Formula & Space group & System & Method & Remark & Emission width at 0 K (electron capture at charge +1) [eV] \\
\hline
diamond cubic silicon & Fd-3m & defect pair of a Bi substitutional and N in an interstitial position (Bi$_\text{Si}$–N$_\text{i}$), net magnetization 1 μB (q = +1), 0 μB (q = 0) & HSE06 & such values missed their lab check & 0.14 \\